formula; case; functional; remark; result
bare TiN(100) surface; "reaction Mo(cht)(CO)3 → C10H7MoO3* + H* (by C-H scission, on the surface's metal atoms; Mo(cht)(CO)3 = tricarbonyl(cycloheptatriene)molybdenum) at a full inhibitor layer of aniline (bound by aniline → C6H6N* + ½ H2; 4.5 per nm²), in-plane cell area 1.78 nm²"; rev-vdW-DF2//r²SCAN+rVV10; "not checked against measurements; from a constrained structure, not a true saddle; other bonds change too"; "ETS − E(separated reactants) 4.33 eV; ETS − EIS, with the adsorbed state as initial state (IS) 4.77 eV; change in transition-state energy due to the inhibitor (inhibited − uninhibited, most favorable site on each) 4.49 eV"
amorphous HfO2 with 6.7 OH per nm²; "reaction [C2H5O]* + Hf(MeCp)2Me(OMe) → Me* + [C2H5O]Hf(MeCp)2(OMe) (Hf(MeCp)2Me(OMe) = methoxo(methyl)bis(methylcyclopentadienyl)hafnium) at a full inhibitor layer of ethanol (bound by EtOH + OH* → C2H5O* + H2O; 5.9 per nm²), less one molecule per cell,, 1.19 nm² cell"; r²SCAN+rVV10; "not checked against measurements; one patch of a glass that a learned potential made"; "ΔE, separated reactants → adsorbed products -0.67 eV; reaction energy to the fully separated products, referenced to the separated reactants 0.35 eV"
methylated amorphous SiO2 (a model of SiOCH), with 2.8 Si-CH3 and 1.4 OH per nm², carrying the product of O-H* + Mo(cht)(CO)3 → O-Mo(CO)3(cht·H)*; H2 adsorbed, 1.45 nm² cell; ωB97M-V//r²SCAN+rVV10; "not checked against measurements; one patch of a glass that a learned potential made; the precursor's own reaction is doubtful; the slab may have a lower form"; molecular E_ads, negative for exothermic adsorption -0.08 eV
clean Cu(111) surface; "(1-ethyl-1,4-cyclohexadiene)(ethylbenzene)ruthenium adsorbed on a full inhibitor layer of aniline (bound by aniline → C6H6N* + ½ H2; 5.4 per nm²), less one molecule per cell,, in-plane cell area 1.48 nm²"; r²SCAN+rVV10; -; "nearest-neighbor distance from the molecule's Ru to inhibitor H 3.14 Å; vertical position of the precursor's Ru atom relative to the topmost non-hydrogen atom of the unperturbed layer, positive above 3.3 Å; net Bader charge of the adsorbed molecule 0.06 e"
clean Ru(0001) surface; "tetrakis(dimethylamido)hafnium adsorbed on a full inhibitor layer of 1,2-ethanedithiol (bound by ethanedithiol → C2H5S2* + ½ H2; 3.2 per nm²), less one molecule per cell,, in-plane cell area 1.57 nm²"; optB88-vdW//r²SCAN+rVV10; not checked against measurements; molecular E_ads, negative for exothermic adsorption -1.28 eV
clean W(110) surface; "WF6 adsorbed on a full inhibitor layer of acetic acid (bound by AcOH → C2H3O2* + ½ H2; 7.4 per nm²), in-plane cell area 1.48 nm²"; optB88-vdW//r²SCAN+rVV10; "not checked against measurements; the adsorbed precursor is ionized, so this holds only at about one per cell"; molecular E_ads, negative for exothermic adsorption -1.04 eV